Calculated properties

We ran the study of a defect (r2SCAN, against HSE06's band edges) on an Ag interstitial defect (Agᵢ) in Ta₃YN₆ (P2₁/m) and found that its E_f(defect) at EF = (EV + EC)/2 for the most favorable chemical potentials is 5.04 eV and its ΔEf of the interstitial (EF at mid-gap, μ of the pure element) is 5.04 eV.